We ran r2SCAN and HSE06 on olivine iron germanium sulfide and found that its highest polar LO phonon frequency is 430 1/cm.
We ran r2SCAN and HSE06 on PtInF₆ [P-1] and found that its highest polar LO phonon frequency is 620 1/cm.
We ran r2SCAN and r2SCAN+rVV10 on SnSb₂Se₅ [P1] and found that its highest polar LO phonon frequency is 252 1/cm.
When AgPdF₄ [C2/m] is calculated with r2SCAN and HSE06, the highest polar LO phonon frequency is 593 1/cm.
We ran r²SCAN on Cu3N [Pm-3m] and found that its highest polar LO phonon frequency is 678 1/cm.
We ran r2SCAN+U and PBEsol+U on SrMn3(PO4)3 [Imma] and found that its highest polar LO phonon frequency is 1164 1/cm.
We ran r2SCAN and r2SCAN+rVV10 on rubidium cadmium chloride [Pnma] and found that its highest polar LO phonon frequency is 258 1/cm.
When ilmenite-type TlSbO₃ is calculated with r2SCAN and r2SCAN+rVV10, the highest polar LO phonon frequency is 663 1/cm.
When BiSb3Te6 [Cm] is calculated with r2SCAN and r2SCAN+rVV10, the highest polar LO phonon frequency is 168 1/cm.
When scheelite-type calcium selenate is calculated with r²SCAN, the highest polar LO phonon frequency is 930 1/cm.
We ran r²SCAN on Ba₂CaB₆O₁₂ [R-3] and found that its highest polar LO phonon frequency is 1525 1/cm.
When AgCoF6 [P-1] is calculated with r2SCAN+U+rVV10 and HSE06, the highest polar LO phonon frequency is 725 1/cm.
When SmBi₂O₄I [P4/mmm] is calculated with r²SCAN, the highest polar LO phonon frequency is 513 1/cm.
We ran r²SCAN on RhV₃O₉ [C2/c] and found that its highest polar LO phonon frequency is 1005 1/cm.
When CaNiPtO4 [Imma] is calculated with r2SCAN+U and HSE06, the highest polar LO phonon frequency is 688 1/cm.
We ran r2SCAN and r2SCAN+rVV10 on BaCuAs [P-6m2] and found that its highest polar LO phonon frequency is 203 1/cm.